DFT results

formula  case  theory  remark  result
Si$_2$H$_6$* dissociation into SiH$_3$SiH$_2$* + H* on the Rh(111) surface at an acac coverage of 1.9 nm⁻²  1.57 nm² cell, acac: acetylacetonate  harmonic transition-state theory on r²SCAN+rVV10//rev-vdW-DF2  the same calculation in rev-vdW-DF2 missed its lab check on clean surfaces' barriers; a bond is so stretched that an adsorbate may be little more than its pieces; an adsorbed state may be short-lived; the saddle is mainly another motion than the bond's breaking; the slab's lower magnetic state isn't used  300 °C reverse rate constant per site at unit coverages, log10(k/s⁻¹) -33.2
SiH$_2$Cl$_2$(a) → SiH$_2$Cl(a) + Cl(a) on the Ru(0001) facet  -  harmonic transition-state theory on optB88-vdW//rev-vdW-DF2  the same calculation in rev-vdW-DF2 missed its lab check on barriers; it probably has a faster way to split; no saddle was found on the path; a reactant or product has no intact minimum  300 °C reverse rate constant per site at unit coverages, log10(k/s⁻¹) -10.8
the reaction Cu(CH3N(CH3)CH2C(CH3)O)* → Cu* + CH3N(CH3)CH2C(CH3)O* on Al-terminated θ-CuAl2(001)  -  harmonic transition-state theory on r²SCAN+rVV10//rev-vdW-DF2  the same calculation in rev-vdW-DF2 missed its lab check on barriers; the surface itself rearranges; the saddle has no imaginary mode on a rigid slab  300 °C reverse rate constant per site at unit coverages, log10(k/s⁻¹) 5.0
reaction W((CH3)3CN)2(CH3NCH2)(N(CH3)2)* → W((CH3)3CN)2(N(CH3)2)* + CH3NCH2* on Si-terminated tetragonal WSi2(112)  -  harmonic transition-state theory on RPBE//rev-vdW-DF2  the surface itself rearranges; the barrier may be too low, as DFT didn't follow the whole path  300 °C reverse rate constant per site at unit coverages, log10(k/s⁻¹) 0.7
acac(ads) + H$_2$O$_2$(ads) → Hacac(ads) + OOH(ads) on Ir(111)  Hacac: acetylacetone (enol), acac: acetylacetonate  harmonic transition-state theory on optB88-vdW//rev-vdW-DF2  the same calculation in rev-vdW-DF2 missed its lab check on barriers; a lower minimum than the products' lies just after the saddle  300 °C reverse rate constant per site at unit coverages, log10(k/s⁻¹) 13.1
surface reaction Ta(CH$_3$)$_2$(NH)Cl$_2$(a) → Ta(CH$_3$)$_2$NCl$_2$(a) + H(a) on the N termination of ε-TaN(10-11)  -  harmonic transition-state theory on rev-vdW-DF2  this method missed its lab check on barriers; a reactant or product has no intact minimum  300 °C reverse rate constant per site at unit coverages, log10(k/s⁻¹) -1.7
surface reaction MoO$_2$Cl$_2$(ads) + SiH$_3$(ads) → MoO$_2$Cl(ads) + SiH$_3$Cl(ads) on Si-terminated tetragonal MoSi$_2$(112)  -  harmonic transition-state theory on optB88-vdW//rev-vdW-DF2  the same calculation in rev-vdW-DF2 missed its lab check on barriers; the surface itself rearranges; only an estimate, as no saddle converged  300 °C reverse rate constant per site at unit coverages, log10(k/s⁻¹) -13.8
the reaction CHNH* → CH* + NH* on Si-terminated TaSi2(10-12)  -  harmonic transition-state theory on rev-vdW-DF2  this method missed its lab check on barriers; the surface itself rearranges  300 °C reverse rate constant per site at unit coverages, log10(k/s⁻¹) -2.6
*WCl$_6$ + *Al → *WCl$_5$ + *AlCl on W(110)  -  harmonic transition-state theory on r²SCAN+rVV10//rev-vdW-DF2  the same calculation in rev-vdW-DF2 missed its lab check on barriers; the saddle is mainly another motion than the bond's breaking; further bonds break past the saddle  300 °C reverse rate constant per site at unit coverages, log10(k/s⁻¹) -22.2
the reaction cyclo[C(CH2CH3)CH2CH2CH2CH]* → cyclo[C(CH2CH3)CH2CH2CHCH]* + H* on Ni(111)  -  harmonic transition-state theory on RPBE//rev-vdW-DF2  -  300 °C reverse rate constant per site at unit coverages, log10(k/s⁻¹) 8.5; log10 of the probability of reaction per surface impingement from the gas at 300 °C -13.0
reaction cyclo[CH(SiH)CHCHCHCH]* → cyclo[CH(Si)CHCHCHCH]* + H* on Ni/Si-terminated NiSi(010) (axes b < a < c)  -  harmonic transition-state theory on RPBE//rev-vdW-DF2  a lower minimum than the products' lies just after the saddle  300 °C reverse rate constant per site at unit coverages, log10(k/s⁻¹) 11.1
MoO$_2$I$_2$* dissociation to MoO$_2$I* + I* on C/Mo(110) with 8.9 C atoms/nm²  simulation cell of 1.12 nm² in the surface plane  harmonic transition-state theory on r²SCAN+rVV10//rev-vdW-DF2  the same calculation in rev-vdW-DF2 missed its lab check on clean surfaces' barriers; the surface itself rearranges; the layer rearranges into a higher form than its reference, and a lower one may exist; the layer has a lower arrangement that the search missed; may include a further rebuilding of the surface; the products may have a lower form, or attract  300 °C reverse rate constant per site at unit coverages, log10(k/s⁻¹) 13.0
surface reaction MoCl$_5$_ads + H_ads → MoCl$_4$_ads + HCl_ads on Si-terminated Mo$_5$Si$_3$(110)  -  harmonic transition-state theory on optB88-vdW//rev-vdW-DF2  the same calculation in rev-vdW-DF2 missed its lab check on barriers; a bond is so stretched that an adsorbate may be little more than its pieces; only an estimate, as no saddle converged; further bonds break past the saddle  300 °C reverse rate constant per site at unit coverages, log10(k/s⁻¹) -0.4
elementary step CNH* → NH* + C* on C54-TiSi$_2$(131) with Si/Ti termination (indexed with a < b < c)  -  harmonic transition-state theory on r²SCAN+rVV10//rev-vdW-DF2  the same calculation in rev-vdW-DF2 missed its lab check on barriers; the surface itself rearranges  300 °C reverse rate constant per site at unit coverages, log10(k/s⁻¹) -6.3
C$_2$H$_6$ fragmentation from the adsorbed state to give 2 CH$_3$* on Si-terminated, (210)-oriented TiSi (cell edges b < c < a)  -  harmonic transition-state theory on RPBE//rev-vdW-DF2  -  300 °C reverse rate constant per site at unit coverages, log10(k/s⁻¹) -3.2; log10 of the probability of reaction per surface impingement from the gas at 300 °C -28.3
dissociation of cyclo[CH$_2$CH$_2$CH$_2$CH$_2$CH$_2$CH$_2$CH$_2$CH$_2$]* into cyclo[CH$_2$CH$_2$CH$_2$CH$_2$CH$_2$CH$_2$CH$_2$CH]* and H* on the Si-terminated PtSi(011) surface (axes b < a < c)  -  harmonic transition-state theory on RPBE//rev-vdW-DF2  -  300 °C reverse rate constant per site at unit coverages, log10(k/s⁻¹) -6.7; log10 of the probability of reaction per surface impingement from the gas at 300 °C -19.1